PBEsol with spin-orbit coupling predicts that monolayer AgAlP2Se6 with a CuInP2S6-type structure (dipole-up state, relaxation started from a polar geometry) (remark: not checked against measurements; it has no polar well) has an energy of the valence band top at the Gamma point measured from the vacuum level above of -5.353 eV and a Γ-valley conduction band edge Ec relative to the vacuum level on the upper side of -3.929 eV.
rev-vdW-DF2 with spin-orbit coupling gives monolayer boron phosphide on a polar monolayer of α-In2Se3-type Ga2Se3 (2×2 on √3×√3 cells, rotated by 30°, the polar layer strained to fit, the polar layer's dipole away from boron phosphide, which lies on its sixfold side) (remark: not checked against measurements) a valence-band maximum (VBM) referenced to the upper vacuum level, at the zone-folded K point of the supercell of -5.361 eV, a projected weight of the highest-energy valence band state on layer 1 from the bottom of 8 %, a projected weight of the highest-energy valence band state on layer 2 from the bottom of 92 %, a conduction band minimum relative to the vacuum above (at 0.11 of the way from M to K in the supercell's folded zone) of -4.731 eV, a share of the CBM partial charge density in layer 1 from the bottom of 98 % and a share of the CBM partial charge density in layer 2 from the bottom of 2 %.
rev-vdW-DF2 gives an antiparallel bilayer of CdI2-type ZnBr2 on GaSe in AbbA CbA stacking (sites labeled bottom to top, uppercase for anions and lowercase for cations, strained to the same lattice parameter) (remark: not checked against measurements) a vacuum-aligned VBM (upper-side vacuum) of -5.889 eV and a conduction band minimum relative to the top vacuum level of -4.084 eV.
optB86b-vdW gives 1L MgBr2 on 1L GaSe in parallel orientation with AbbA BcA registry (sites labeled bottom to top, uppercase for anions and lowercase for cations, strained to the same lattice parameter) (remark: not checked against measurements) a vacuum-aligned VBM (upper-side vacuum) of -5.810 eV and a conduction band minimum relative to the top vacuum level of -3.968 eV.